Computed values

Within DFT-PBEsol, LaLuY2O6 (No. 6) (uniaxial strain ∥ [100]: -1%) is found to have a strain energy Es of 0.520 meV per atom and a uniaxial stress (+ tensile, − compressive) of -1.207 GPa.

YSc2AlN4 (R-3m) (-1.6% biaxial strain in the (10-10) plane) was studied in DFT-PBEsol, where its strain energy Es equals 8.025 meV per atom and its average in-plane normal stress (+ tensile, − compressive) equals -7.350 GPa.

2H-WSe2 (P63/mmc) (-1% uniaxial strain along [0001]) was studied in r2SCAN+rVV10, where its strain energy Es equals 0.388 meV per atom and its uniaxial stress (+ tensile, − compressive) equals -0.516 GPa.

Within hybrid DFT (HSE06), CuTlTe2 (I-42d) (-1.5% biaxial strain in the (001) plane, other dimensions held) is found to have a strain energy Es of 4.322 meV per atom and an average in-plane normal stress (+ tensile, − compressive) of -1.524 GPa.